Computed values

## Fe_3 on one layer of hexagonal BN (h-BN), unreacted on the surface
r2SCAN+rVV10 results
remark: this method missed its lab check
E(heaped or upright) − E(flat-lying): 0.16 eV

## the gas-phase ion-pair formation e⁻ + GeCl3(NCO) → GeCl2(NCO)⁺ + Cl⁻ + e⁻
CCSD(T)//ωB97X-D3(BJ) results
remark: not checked against measurements
0 K thermochemical threshold energy: 8.68 eV

## added Zr atom in a-SiN:H (H content 20 at.%), averaged over the lowest-energy site in each cell
DD-PBE0 on r2SCAN geometries results
remark: not checked against measurements; the glass is a bond-switching model; the guest binds to a flaw of the glass in some cells
ε(2+/0) − Ev: 2.79 eV

## Si₃N₄ with an overlayer of SiO₂, Si atom (bonded to 3 N at 1.76 to 1.78 Å; 1.8 Å from the defect's centre; 6.5 Å into the amorphous Si3N4 from the interface) at an N vacancy (charge -3; 6.2 Å into the amorphous Si3N4 from the interface) in a stack
PBEsol ΔSCF on HSE06 geometries results
remark: atoms' shifts narrowly missed their lab check; one small model of the interface; not converged with the cell's size; the frozen core made Si's shifts 12% too large in test molecules
Si 2p core-level shift (CLS) referenced to the same atom in the defect-free cell: -2.83 eV
Si 2p initial-state shift referenced to the same atom without the defect: -2.29 eV
Si 2p chemical shift due to final-state effects, relative to the same atom in the defect-free system: -0.54 eV

## p(2×2) asymmetric-dimer reconstruction of clean Ge(100), surface Ge atom (bonded to 3 Ge, and to Cl of the adsorbate; 0.6 Å below the adsorbate-free surface's top heavy atom) beside intact adsorbed AlCl3, areal coverage of 0.78 per square nanometer
r2SCAN on r2SCAN+rVV10 geometries results
Bader effective charge of germanium in the ground state: 0.24 e
q_Bader(Ge) with the core hole (hole charge included): 0.01 e

## reaction MoH2Cp2* → MoHCp2* + H* on Si-terminated tetragonal MoSi2(112) precovered with 6.1 Cl per nm², surface cell area 1.65 nm²
harmonic transition-state theory on RPBE//rev-vdW-DF2 results
remark: the surface itself rearranges; includes a transfer of charge that depends on the cell, and is probably overstated; the layer rearranges into a higher form than its reference, and a lower one may exist; the search may have missed a lower arrangement of the layer; may include a further rebuilding of the surface; getting through the layer probably has a higher barrier; may be too fast, as any rise to the separated fragments isn't counted
200 °C forward rate constant, log10(k/s⁻¹): -11.5
300 °C forward rate constant, log10(k/s⁻¹): -7.5
400 °C forward rate constant, log10(k/s⁻¹): -4.6

## hydrogen-passivated Si(100)-2×1 surface with one hydrogen atom on each dimer atom, etch step (*Si)2(*SiH)Si• + CH3Cl(g) → (*Si)2(*SiH)SiCl + CH3(g) (the dangling bond taking Cl from CH3Cl), 1.18 nm² surface cell
r2SCAN+rVV10 results
length of the newly formed Si–Cl bond in the product: 2.08 Å

## AlI₃ adsorbate on the CoAl(110) slab with mixed Al–Co termination and a pre-existing adlayer of 6.6 CO units per nm², surface cell area 0.91 nm²
rev-vdW-DF2 results
remark: this method missed its lab check on clean surfaces
chemisorption or physisorption energy (negative if bound): -1.43 eV

## vitreous La₂Si₂O₇, reaction Si-O + CH3OH → Si-OCH3 + H-O of one molecule with one Si-O bond, at one 1.62 Å bond picked for a low transition state, with the attacked Si bonded to 4 O, and the leaving O to 1 Si and 2 La at angles of 85° and 125° to the bond, with the molecule beside it, before it reacts
r2SCAN+rVV10 results
remark: a learned potential made the glass; other bonds change too
Si–O distance (attacked atom to leaving atom): 1.62 Å
distance between the attacked Si and the O of the molecule: 3.62 Å
d(O_molecule–H_transferred): 1.01 Å
distance of the transferred hydrogen atom from the leaving oxygen atom: 4.96 Å

## GaAs, O_As-Be_Ga complex, charge 0, atom: O with 3 Ga at 2.01 Å, part of the defect
PBEsol ΔSCF on r2SCAN geometries results
remark: such values missed their lab check; one k-point can split like atoms by about 0.3 eV; less sure, as charge may have moved towards the hole
O 1s core-level binding energy shift relative to substitutional O on the As site in charge state +1: -0.19 eV

## oxygen vacancy in amorphous In–Ga–Zn–O (In:Ga:Zn = 1:2:1), 171-atom supercell, sample 3
HISS + transition-state theory with r2SCAN prefactors results
remark: a learned potential made the glass; not checked against measurements; corrected for the glass's own relaxation
Ea of defect diffusion in charge state +2, 100–400 °C: 1.45 eV
base-10 logarithm of the diffusivity prefactor D0 in cm²/s in the +2 charge state, 100–400 °C: -3.2

## InSb (F-43m) with Mg on 6.25% of the In sites (9.0×10²⁰ cm⁻³), periodic array of neutral dopants, at the undoped r2SCAN+rVV10 lattice, no spin-orbit coupling
TASK on r2SCAN geometries results
remark: not checked against measurements
number of mobile holes per impurity atom: 1

## OH-terminated α-cristobalite SiO₂(101) with 4.9 OH nm⁻² as single silanols, reaction O-B(NMe2)2* + H2O → O-B(NMe2)(OH)* + HNMe2 (co-reactant's ligand exchange; following O-H* + B(NMe2)3 → O-B(NMe2)2* + HNMe2; the grafted B is bonded to one O of the surface), 1.63 nm² supercell
HSE06-D3(BJ)//r2SCAN+rVV10 results
slab LUMO energy relative to vacuum after the reaction step (any gaseous product removed): -0.93 eV

## clean In₀.₅Ga₀.₅As(110), N atom (bonded to 2 C and Si, and to In of the surface) of intact adsorbed SiMe3(NMe2), areal coverage of 0.69 per square nanometer
HSE06 ΔSCF on r2SCAN+rVV10 geometries results
remark: its lab check passed, but had no case like this; the alloy is an ordered stand-in
BE(N 1s) relative to E_vac of the surface prior to adsorption (single-line experimental calibration): 404.16 eV

## hexagonal La2O3 in P-3m1, Sc on La's site, net spin 1 μB at charge +1 and 0 μB at charge 0
HISS results
remark: such values missed their lab check
emission FWHM at 0 K for electron capture in charge state +1: 0.48 eV

## Mo(CH₂CHCH₂)₄ + HI → Mo(CH₂CHCH₂)₃I + CH₃CHCH₂ (gas-phase protonolysis)
ωB97M-V//ωB97X-D3(BJ) results
remark: this method missed its lab check on activation energies
enthalpy of the singlet transition state for step 2 of 2 relative to the separated reactants at 298 K: 27.4 kJ mol⁻¹